Simulation summary

- Ir (iridium) (P6_3/mmc, No. 194): DFT (r2SCAN) electron phonon coupling lambda 0.49, three lowest branches share of lambda 29 %, superconducting temperature 1.2 K, superconducting temperature anisotropic 1.3 K, superconducting temperature by McMillan's formula 1.3 K, superconducting temperature by Allen and Dynes formula 1.4 K; vs experimental value: Ir (fcc, Fm-3m): electron–phonon coupling constant = 0.35, superconducting temperature = 0.11 K